{"formula": "Hf5ZrN6", "sg": "P-6m2, #187", "xc": "DFT (PBE)", "cell length a [Å]": 3.156, "cell length c [Å]": 16.35}
{"formula": "Al2PAs", "sg": "R3m", "xc": "HSE06 hybrid DFT", "theoretical widest band gap in the vicinity of the Fermi level [eV]": 2.021, "theoretical gap between the highest occupied and lowest unoccupied levels [eV]": 2.021}